Calculated properties

| crystal | case | functional | remark | ledge energy per edge period with μ at the mean of its pure-element bounds [meV] | E_step per unit length (μ midway between the pure-element limits) [meV/Å] | formation energy per step period at the chemical potential of elemental cobalt [meV] | formation energy per step period at the chemical potential of elemental silicon [meV] |
|---|---|---|---|---|---|---|---|
| CoSi2 | A step (close-packed, with a square microfacet) on the (111) surface, fluorite structure, unreconstructed, terrace ending in a whole Si-Co-Si layer, one layer high, from the vicinal (112) surface with terraces 8.7 Å wide, lowest-energy edge termination in PBEsol at midway chemical potentials, whose least coordinated atom is Si with 5 neighbours, with 1 more Si atom per period than the crystal and its terraces would have | LDA on rescaled PBEsol geometries | the same calculation in r2SCAN+rVV10 missed its lab check | 871 | 232.9 | 1332 | 409 |